r2SCAN run on monoclinic hafnium dioxide, defect pair of an Al substitutional on Hf and H in an interstitial position, net spin 1 μB at charge -1 and 0 μB at charge -2, in a metastable form at charge -1 (remark: one charge is never the lowest (negative U); it has rearranged away from the named sites; this method missed its lab check) finished: double acceptor level (-1/-2) above Ev = 2.05 eV, double acceptor level (-1/-2) below Ec = 2.54 eV